Simulation summary

According to r2SCAN, a Ti atom occupying a Si lattice site paired with a Cl atom occupying a C lattice site in 4H-silicon carbide (lowest-energy configuration for each charge state) (remark: the spin is unsure; not checked against measurements) has a lowest principal value of the elastic dipole (positive if it expands the crystal) (charge +1, Fermi level at the valence band top) of 10.1 eV, a middle principal value of the elastic dipole (positive if it expands the crystal) (charge +1, Fermi level at the valence band top) of 28.9 eV and a highest principal value of the elastic dipole (positive if it expands the crystal) (charge +1, Fermi level at the valence band top) of 32.4 eV.
At the rev-vdW-DF2 level, the reaction Mo(CH2CHCH2)Cp(CO)2* → Mo(CH2CHCH2)(CO)2* + (Cp)* on Mo(321) precovered with 10.8 H per nm² (1.67 nm² cell) (remark: the barrier may be too high, as the path starts above the reactants' lowest state) shows a Mo-C distance in the transition state (breaking bond) of 2.53 Å, a magnitude of the transition state's imaginary frequency (rigid slab) of 63 cm-1, a net Bader charge on the adsorbate in the transition state of -2.85 e and a zero-point correction to the forward barrier of 0.01 eV.
At the r2SCAN molecular dynamics level, a primary knock-on sulfur atom in tungsten disulfide (2H, struck atom bonded to 3 W, 168-atom supercell, T = 0 K, r2SCAN+rVV10 lattice, kick direction near 3° off [11-20], 47° from pointing at a bonded neighbour, straight-line path 0.2 Å from the S atom 3.2 Å in front, one run after a 24.8 eV kick) shows a potential energy over the perfect crystal's (at 3.71 fs) of 1.35 eV, a potential energy over the perfect crystal's (at 5.62 fs) of 3.02 eV, a potential energy over the perfect crystal's (at 8.64 fs) of 6.21 eV, a potential energy over the perfect crystal's (at 11.93 fs) of 8.89 eV, a potential energy over the perfect crystal's (at 18.27 fs) of 12.70 eV and a potential energy over the perfect crystal's (at 26.46 fs) of 9.26 eV.
According to optB88-vdW//rev-vdW-DF2, the reaction AlH(hfac)* → AlH* + hfac* on Al/Cu-terminated η2-CuAl(001) (axes b < c < a) (hfac: hexafluoroacetylacetonate) (remark: this method puts whole depositions too far uphill) has a reaction energy (each species adsorbed separately) of 0.75 eV.